DFT results

Q: What does r²SCAN+rVV10 give for Ba2PH (P21/c)?
A: The ΔEf is -1.05 eV/atom.

Q: What does r2SCAN meta-GGA give for the yttrium platinum copper silicide YPt2CuSi2 (P-3m1)?
A: The ΔEf is -0.89 eV/atom.

Task: estimate the r2SCAN meta-GGA result for intermetallic V3Al (P21/m).
Answer: ΔEf -0.17 eV/atom

Q: What does r2SCAN meta-GGA give for ScHf5Si4 (P4/m)?
A: The ΔEf is -0.81 eV/atom.

Q: What does r²SCAN+rVV10 give for C14H9IN2 (P-1)?
A: The ΔEf is 0.10 eV/atom.

Q: What does r2SCAN meta-GGA give for the yttrium gold silicide YAuSi (P-6m2)?
A: The ΔEf is -0.91 eV/atom.

Q: What does r2SCAN meta-GGA give for the lanthanum vanadium platinum germanide La2VPt3Ge4 (P-4m2)?
A: The ΔEf is -0.96 eV/atom.

Task: estimate the r2SCAN meta-GGA result for La2Rh3AlSi4 (P-4m2).
Answer: ΔEf -0.96 eV/atom

Q: What does r²SCAN+rVV10 give for C30H28S2 (P-1)?
A: The ΔEf is 0.04 eV/atom.

Task: estimate the r2SCAN meta-GGA result for HfZr9In2 (P4/mmm).
Answer: ΔEf -0.18 eV/atom

Task: estimate the r2SCAN meta-GGA result for the scandium palladium oxide Sc3PdO (Cmcm).
Answer: ΔEf -1.67 eV/atom

Task: estimate the r²SCAN+rVV10 result for Ag(HF2)2F2 (C2/m).
Answer: ΔEf -1.22 eV/atom

Q: What does r2SCAN meta-GGA give for the titanium chromium indium carbide Ti3CrIn2C2 (P3m1)?
A: The ΔEf is -0.59 eV/atom.

Q: What does r2SCAN meta-GGA give for Co5Ni (Amm2)?
A: The ΔEf is 0.01 eV/atom.

Task: estimate the r2SCAN meta-GGA result for CeAg2UO2Te2 (P4mm).
Answer: ΔEf -1.88 eV/atom

Task: estimate the r2SCAN meta-GGA result for the copper mercury plutonium oxide CuHgPu2O8 (Pm).
Answer: ΔEf -1.91 eV/atom

Q: What does r2SCAN meta-GGA give for the potassium thulium scandium oxide K3TmSc2O6 (C2/m)?
A: The ΔEf is -3.04 eV/atom.

Q: What does r²SCAN+rVV10 give for the potassium thallium calcium bromide K3Tl3CaBr8 (R-3m)?
A: The ΔEf is -1.61 eV/atom.

Q: What does r2SCAN meta-GGA give for intermetallic Y2Mg6Zr (P6/mmm)?
A: The ΔEf is -0.01 eV/atom.

Q: What does r2SCAN meta-GGA give for the potassium platinum oxide KPtO3 (R-3)?
A: The ΔEf is -0.94 eV/atom.

Task: estimate the r2SCAN meta-GGA result for Li3Ce2PaS6 (C2/m).
Answer: ΔEf -1.91 eV/atom

Q: What does r2SCAN meta-GGA give for intermetallic CaLaY14 (Amm2)?
A: The ΔEf is 0.05 eV/atom.

Task: estimate the r2SCAN meta-GGA result for Ca2HoTaO6 (P21/c).
Answer: ΔEf -3.49 eV/atom

Task: estimate the r2SCAN meta-GGA result for the zinc titanium sulfide ZnTi9S16 (Pc).
Answer: ΔEf -1.53 eV/atom

Task: estimate the r2SCAN meta-GGA result for Ti5Nb2 (C2/c).
Answer: ΔEf 0.08 eV/atom

Task: estimate the r²SCAN+rVV10 result for Tl2UO2S2 (C2/m).
Answer: ΔEf -1.72 eV/atom

Task: estimate the r2SCAN meta-GGA result for the potassium sodium titanium fluoride KNaTiF6 (P312).
Answer: ΔEf -3.48 eV/atom

Task: estimate the r2SCAN meta-GGA result for Ag2Bi2O2SeS (P4mm).
Answer: ΔEf -0.71 eV/atom

Q: What does r²SCAN+rVV10 give for the rubidium lead yttrium telluride RbPbYTe3 (P21/m)?
A: The ΔEf is -1.19 eV/atom.

Q: What does r²SCAN+rVV10 give for Ba2AgSe3 (Cmcm)?
A: The ΔEf is -1.53 eV/atom.

Q: What does r2SCAN meta-GGA give for intermetallic La3Au2Ga9 (Immm)?
A: The ΔEf is -0.63 eV/atom.

Q: What does r²SCAN+rVV10 give for the lanthanum yttrium arsenide LaYAs2 (R-3m)?
A: The ΔEf is -1.82 eV/atom.